First-principles data

* BaZnGa (P-6m2): DFT (PBEsol) E_f -0.30 eV/atom